Calculated properties

Formula; Space group; Case; Functional; Result
orthorhombic TaScMg2; Pmm2, #25; (001) in-plane biaxial strain of +2.4%, no out-of-plane cell relaxation; LDA; calculated bandgap 0.0 eV
monoclinic Zn2Pb4SeTe5; Pm, #6; [100] axis strained uniaxially by -1%; PBE; "a 7.702 angstrom; b-axis lattice constant 4.464 angstrom; c 12.38 angstrom; ρ_calc 6.740 g cm⁻³; mean distance to the closest neighbouring atom 2.846 angstrom; shortest Se–X distance (X in the first shell) 2.935 angstrom"
orthorhombic Si3C2; Imm2, #44; under 10 GPa pressure; PET-MAD-S 1.6 (machine-learned potential); mean atomic volume 11 Å³/atom
anatase HfO2; I4_1/amd, #141; [110], [001] shear strain component = +2.4%; PBEsol; "mean distance to the closest neighbouring atom 2.047 angstrom; shortest O–X distance (X in the first shell) 2.047 angstrom; distance from O to its farthest first-shell neighbor 2.117 angstrom"